At the GGA-PBEsol level, CdPb3Te4 (Cmmm) shows an isotropic shear modulus μ (Hill approximation) of 21.67 GPa, a Hill Young's modulus E_H of 56.40 GPa, a VRH Poisson's ratio of 0.301, a polycrystalline longitudinal elastic wave velocity v_l of 3.050 km/s, a transverse acoustic velocity v_T in polycrystalline form of 1.627 km/s and a Debye temperature (elastic) of 171.3 K.
According to r2SCAN meta-GGA, KFr3Br4 (Cmmm) has an isotropic shear modulus μ (Hill approximation) of 5.45 GPa, a Hill Young's modulus E_H of 14.25 GPa, a VRH Poisson's ratio of 0.308, a polycrystalline longitudinal elastic wave velocity v_l of 2.101 km/s, a transverse acoustic velocity v_T in polycrystalline form of 1.107 km/s and a Debye temperature (elastic) of 101.4 K.
At the PET-OMat-S (machine-learned potential) level, AuPdZr4 (P4/mmm) shows an isotropic shear modulus μ (Hill approximation) of 39.97 GPa, a Hill Young's modulus E_H of 107.4 GPa, a C11 of 173.9 GPa, a C12 of 77.38 GPa, a C13 of 102.0 GPa and a C33 of 125.6 GPa.
At the PET-OMAD-S (machine-learned potential) level, NaCdAs (F-43m) shows an isotropic shear modulus μ (Hill approximation) of 23.89 GPa, a Hill Young's modulus E_H of 60.26 GPa, a C11 of 75.99 GPa, a C12 of 25.01 GPa, a C44 of 22.89 GPa and a VRH Poisson's ratio of 0.261.